Computed values

When the initial uptake of bis(cyclopentadienyl)dimethylhafnium after the inhibitor bis(dimethylamino)dimethylsilane (100 Pa; a layer with a one-molecule gap in each cell wherever it stays) on W(110) (bare) against a-Si3N4 terminated by NH2 at 4.3 per nm² and NH at 4.3 per nm² (precursor at 10 Pa) is calculated with transition-state theory on r2SCAN+rVV10 (no better than guessing on published processes) (remark: this method missed its lab check on sticking probabilities; first steps on ideal surfaces, not a film's selectivity; one patch of a glass that a learned potential made; the slab has a lower form; this approach missed its lab check on selectivity; uptake on W(110) is rough), the log10 of the relative uptake rate on W(110) versus Si3N4 at 150 °C is 8.1.